crystal & functional & remark & result \\
\hline
amorphous As₂₇Ge₁₈S₉.₃Te₄₅.₆ & a learned potential & - & density ρ 4.898 g cm⁻³; total atom concentration 31.20 atoms/nm³; average coordination 2.713 \\
amorphous Ge47Sb6Se27Te20 & r2SCAN+rVV10 & a learned potential made the glass & density ρ 5.192 g cm⁻³; E-modulus 31.8 GPa; mean coordination number ⟨r⟩ 3.02; mean nearest-neighbour bond distance 2.590 Å; formation energy per atom -0.0240 eV per atom \\
amorphous La₀.₅Ta₀.₁₉Hf₀.₁₇Bi₀.₁₄O₁.₇₇₅ & r2SCAN+rVV10 & a learned potential made the glass & density ρ 7.530 g cm⁻³; E-modulus 82.9 GPa; mean cation coordination number 6.39; mean nearest-neighbour bond distance 2.314 Å; formation energy per atom -3.33 eV per atom \\
amorphous La₀.₅Hf₀.₄Pb₀.₀₅Te₀.₀₅O₁.₇ & r2SCAN+rVV10 & a learned potential made the glass & density ρ 7.472 g cm⁻³; E-modulus 88.4 GPa; mean cation coordination number 6.31; mean nearest-neighbour bond distance 2.322 Å; formation energy per atom -3.50 eV per atom \\
amorphous Zn₀.₅Ga₀.₂₆Al₀.₂₄O₁.₂₅ & r2SCAN+rVV10 & a learned potential made the glass & density ρ 4.748 g cm⁻³; E-modulus 101 GPa; mean cation coordination number 4.23; mean nearest-neighbour bond distance 1.906 Å; formation energy per atom -2.12 eV per atom \\
amorphous Si54Na30Al16 oxide & r2SCAN+rVV10 & a learned potential made the glass & density ρ 2.404 g cm⁻³; E-modulus 58.8 GPa; mean cation coordination number 4.39; mean nearest-neighbour bond distance 1.944 Å; formation energy per atom -2.89 eV per atom \\
amorphous Zn55Si28W17 oxide & r2SCAN+rVV10 & a learned potential made the glass & density ρ 4.973 g cm⁻³; E-modulus 71.1 GPa; mean cation coordination number 4.34; mean nearest-neighbour bond distance 1.864 Å; formation energy per atom -2.20 eV per atom \\
melt-quenched amorphous 69.3SiO$_2$-30.7Al$_2$O$_3$ (mol%) & r2SCAN+rVV10 & a learned potential made the glass & density ρ 2.539 g cm⁻³; E-modulus 82.8 GPa; mean cation coordination number 4.16; mean nearest-neighbour bond distance 1.703 Å; formation energy per atom -3.03 eV per atom \\
amorphous Ge₁₀Se₃₅Si₁₅Te₄₀ & r2SCAN+rVV10 & a learned potential made the glass & density ρ 4.444 g cm⁻³; E-modulus 15.0 GPa; mean coordination number ⟨r⟩ 2.54; mean nearest-neighbour bond distance 2.487 Å; formation energy per atom -0.142 eV per atom \\
amorphous Zr₀.₅Bi₀.₄₁Te₀.₀₉O₁.₇₉₅ & r2SCAN+rVV10 & a learned potential made the glass & density ρ 6.764 g cm⁻³; E-modulus 75.3 GPa; mean cation coordination number 5.74; mean nearest-neighbour bond distance 2.186 Å; formation energy per atom -2.54 eV per atom \\
amorphous Ge35Te39Se26 & r2SCAN+rVV10 & a learned potential made the glass & density ρ 4.996 g cm⁻³; E-modulus 21.2 GPa; mean coordination number ⟨r⟩ 2.72; mean nearest-neighbour bond distance 2.551 Å; formation energy per atom -0.0436 eV per atom \\
amorphous B₇Ca₁₉P₅Zr₆₉ & r2SCAN & a learned potential made the glass & density ρ 4.962 g cm⁻³; mean coordination number ⟨r⟩ 11.9; mean nearest-neighbour bond distance 3.226 Å; formation energy per atom -0.00202 eV per atom \\
amorphous Fe64B24Sc12 & r2SCAN & a learned potential made the glass & density ρ 6.335 g cm⁻³; mean coordination number ⟨r⟩ 11.8; mean nearest-neighbour bond distance 2.513 Å; formation energy per atom -0.0430 eV per atom \\
amorphous Si63B21K16 oxide & r2SCAN+rVV10 & a learned potential made the glass & density ρ 2.190 g cm⁻³; E-modulus 48.6 GPa; mean cation coordination number 4.29; mean nearest-neighbour bond distance 1.907 Å; formation energy per atom -2.83 eV per atom \\
amorphous Si₀.₈₄Al₀.₁₆OxNy (N/(N+O) = 0.59) & r2SCAN+rVV10 & a learned potential made the glass & density ρ 2.918 g cm⁻³; E-modulus 197 GPa; mean cation coordination number 4.03; mean nearest-neighbour bond distance 1.727 Å; formation energy per atom -1.80 eV per atom \\
amorphous La₀.₃₆Hf₀.₃₅Nb₀.₂₉O₁.₉₆₅ & r2SCAN+rVV10 & a learned potential made the glass & density ρ 6.738 g cm⁻³; E-modulus 98.9 GPa; mean cation coordination number 6.54; mean nearest-neighbour bond distance 2.235 Å; formation energy per atom -3.50 eV per atom \\
amorphous Co₈₅P₁₅ & r2SCAN & a learned potential made the glass & density ρ 8.343 g cm⁻³; mean coordination number ⟨r⟩ 12.2; mean nearest-neighbour bond distance 2.486 Å; formation energy per atom -0.0439 eV per atom \\
amorphous Ti₀.₅₁Ge₀.₄₉O₂ & r2SCAN+rVV10 & a learned potential made the glass & density ρ 3.955 g cm⁻³; E-modulus 78.8 GPa; mean cation coordination number 4.76; mean nearest-neighbour bond distance 1.838 Å; formation energy per atom -2.50 eV per atom \\
amorphous Co₇₂Fe₁₀Ta₁₁Zr₇ & r2SCAN & a learned potential made the glass & density ρ 9.871 g cm⁻³; mean coordination number ⟨r⟩ 12.5; mean nearest-neighbour bond distance 2.615 Å; formation energy per atom 0.0220 eV per atom \\
amorphous Si95Al5 oxynitride with 44% N & r2SCAN+rVV10 & a learned potential made the glass & density ρ 2.632 g cm⁻³; E-modulus 141 GPa; mean cation coordination number 3.98; mean nearest-neighbour bond distance 1.693 Å; formation energy per atom -2.01 eV per atom \\
amorphous Si₀.₅₉Al₀.₃₅Y₀.₀₆OxNy (N/(N+O) = 0.5) & r2SCAN+rVV10 & a learned potential made the glass & density ρ 3.156 g cm⁻³; E-modulus 178 GPa; mean cation coordination number 4.32; mean nearest-neighbour bond distance 1.825 Å; formation energy per atom -2.09 eV per atom \\
amorphous Zn₀.₇₄W₀.₂Ga₀.₀₆O₁.₄₃ & r2SCAN+rVV10 & a learned potential made the glass & density ρ 5.855 g cm⁻³; E-modulus 68.6 GPa; mean cation coordination number 4.44; mean nearest-neighbour bond distance 1.942 Å; formation energy per atom -1.81 eV per atom \\
amorphous Si₀.₆₉B₀.₃₁OxNy (N/(N+O) = 0.56) & r2SCAN+rVV10 & a learned potential made the glass & density ρ 2.542 g cm⁻³; E-modulus 145 GPa; mean cation coordination number 3.68; mean nearest-neighbour bond distance 1.630 Å; formation energy per atom -1.71 eV per atom \\
amorphous Ge₂₈Sb₂₀Te₅₂ & r2SCAN+rVV10 & a learned potential made the glass & density ρ 5.691 g cm⁻³; E-modulus 24.4 GPa; mean coordination number ⟨r⟩ 2.91; mean nearest-neighbour bond distance 2.796 Å; formation energy per atom 0.0477 eV per atom \\
amorphous Si₀.₅₉Mg₀.₃₅Y₀.₀₆OxNy (N/(N+O) = 0.3) & r2SCAN+rVV10 & a learned potential made the glass & density ρ 2.998 g cm⁻³; E-modulus 124 GPa; mean cation coordination number 4.43; mean nearest-neighbour bond distance 1.881 Å; formation energy per atom -2.43 eV per atom \\
amorphous Zr₀.₅₁Pb₀.₂₉Ti₀.₂O₁.₇₁ & r2SCAN+rVV10 & a learned potential made the glass & density ρ 6.083 g cm⁻³; E-modulus 79.9 GPa; mean cation coordination number 5.82; mean nearest-neighbour bond distance 2.187 Å; formation energy per atom -3.05 eV per atom \\
amorphous Co90B10 & r2SCAN & a learned potential made the glass & density ρ 8.666 g cm⁻³; mean coordination number ⟨r⟩ 12.4; mean nearest-neighbour bond distance 2.453 Å; formation energy per atom 0.0811 eV per atom \\
amorphous Si54Mg26Al20 oxide & a learned potential & - & density ρ 2.499 g cm⁻³; total atom concentration 74.79 atoms/nm³; mean cation coordination number 4.23 \\
amorphous Y₀.₃₆Si₀.₃₅Al₀.₂₉OxNy (N/(N+O) = 0.25) & a learned potential & - & density ρ 3.789 g cm⁻³; total atom concentration 78.09 atoms/nm³; mean cation coordination number 4.985 \\
amorphous Al₀.₆₃Sr₀.₂₁K₀.₁₆O₁.₂₃₅ & r2SCAN+rVV10 & a learned potential made the glass & density ρ 3.127 g cm⁻³; E-modulus 78.7 GPa; mean cation coordination number 5.00; mean nearest-neighbour bond distance 2.225 Å; formation energy per atom -3.10 eV per atom \\
amorphous Si13Ge7S80 & a learned potential & - & density ρ 1.919 g cm⁻³; total atom concentration 33.60 atoms/nm³; average coordination 2.411 \\
amorphous Ge₅₀S₃₁Sb₁₃Sn₆ & r2SCAN+rVV10 & a learned potential made the glass & density ρ 4.633 g cm⁻³; E-modulus 46.1 GPa; mean coordination number ⟨r⟩ 3.27; mean nearest-neighbour bond distance 2.502 Å; formation energy per atom -0.0548 eV per atom \\